orthorhombic Si2C (space group C2221)
functional: BLYP
density of states within about 0.4 eV of the Fermi energy: 0.052 states/eV per atom

tetragonal AgCuMn2Sb2 (space group P-4m2)
functional: DFT-PBEsol
density of states within about 0.4 eV of the Fermi energy: 0.523 states/eV per atom
largest single-site spin moment (m_max): 3.536 μB

triclinic MoAl5 (space group P-1), neutral Al monovacancy (next to 10 Al and 2 Mo), 36-atom simulation cell
functional: DFT-r2SCAN
density of states within about 0.4 eV of the Fermi energy: 0.198 states/eV per atom

tetragonal TaNbC2 (space group P4/mmm)
functional: LAK
density of states within about 0.4 eV of the Fermi energy: 0.321 states/eV per atom
energy of mixing ΔE_mix (reference states: TaC and NbC, both in space group Fm-3m): -3.725 meV per atom